Within r²SCAN, an O vacancy with added F near the interface of amorphous HfO2 on amorphous SiO2 (5.5 Å into the amorphous SiO2 from interface 1) (remark: one site in one model; not checked against measurements) is found to have an energy of reaction for passivation, atoms referenced to F$_{2}$ molecules, Fermi energy at midgap of a-HfO$_{2}$ (negative = exothermic) of -3.45 eV and a reaction energy for passivating the defect with HF and liberating 1/2 H$_{2}$, Fermi level at the middle of the amorphous HfO$_{2}$ band gap (exothermic negative) of -0.64 eV. Within HSE06, a V_O–F complex near the o-Hf$_{0.5}$Zr$_{0.5}$O$_{2}$(100)/a-SiO$_{2}$ interface (located 0.3 Å inside the orthorhombic Hf$_{0.5}$Zr$_{0.5}$O$_{2}$ layer from interface 2) (remark: one site in one model; the defect moves or rebonds away from this site; includes a wider rearrangement of the stack; not checked against measurements) is found to have a passivation reaction energy with F$_{2}$ molecules as atom reservoir (exothermic if negative), Fermi level at midgap of orthorhombic Hf$_{0.5}$Zr$_{0.5}$O$_{2}$ of -3.67 eV and a passivation reaction energy (negative if exothermic) from HF, releasing 1/2 H2 (Fermi level at mid-gap of orthorhombic Hf0.5Zr0.5O2) of -0.76 eV. Within HISS, a dangling bond on a Ge atom back-bonded to three Ge atoms, with F added, near the interface between SiO$_{2}$ and Ge(001) (in the germanium, 1.0 Å away from interface 2) (remark: one site in one model; the site was built around H, so may be tight; a lower structure may be missing; not checked against measurements) is found to have a passivation reaction energy referenced to molecular F$_{2}$ (E$_{F}$ at Ge mid-gap, negative = exothermic) of -3.56 eV and a reaction energy ΔE of defect + HF → passivated defect + 1/2 H$_{2}$ (Fermi level at Ge midgap, negative when exothermic) of -0.52 eV. Within HISS, an interfacial N dangling bond backed by three Ga, with F added, in Al$_{2}$O$_{3}$/GaN(0001) (interface 2 (Al$_{2}$O$_{3}$ on N-polar GaN(000-1)), 1.2 Å into the GaN) (remark: one site in one model; the site was built around H, so may be tight; a lower structure may be missing; the passivant doesn't stay bonded at the defect; the defect moves or rebonds away from this site; its depth differs with its charge; not checked against measurements) is found to have a passivation reaction energy relative to F$_{2}$ molecules, with the Fermi level at GaN midgap (negative if exothermic) of -2.58 eV and a passivation reaction energy (negative if exothermic) from HF, releasing 1/2 H$_{2}$, Fermi level at mid-gap of GaN of 0.46 eV. a V_N–F pair near the Si$_{3}$N$_{4}$/GaN heterointerface on the polar faces (interface 2 (Si$_{3}$N$_{4}$ on N-polar GaN(000-1)), 6.0 Å into the GaN) was studied in r²SCAN (remark: one site in one model; not checked against measurements), where its passivation reaction energy relative to F$_{2}$ molecules, with the Fermi level at GaN midgap (negative if exothermic) equals -4.18 eV and its passivation reaction energy (negative if exothermic) from HF, releasing 1/2 H$_{2}$, Fermi level at mid-gap of GaN equals -1.36 eV. a V_O–2F complex near the o-Hf$_{0.5}$Zr$_{0.5}$O$_{2}$(100)/a-Al$_{2}$O$_{3}$ interface (d$_{int}$ = 0.7 Å (in a-Al$_{2}$O$_{3}$, from interface #1)) was studied in r²SCAN (remark: one site in one model; a lower structure may be missing; not checked against measurements), where its passivation reaction energy with F$_{2}$ molecules as atom reservoir (exothermic if negative), Fermi level at midgap of orthorhombic Hf$_{0.5}$Zr$_{0.5}$O$_{2}$ equals -7.94 eV and its passivation reaction energy (negative if exothermic) from 2 HF, releasing H2 (Fermi level at mid-gap of orthorhombic Hf0.5Zr0.5O2) equals -2.30 eV.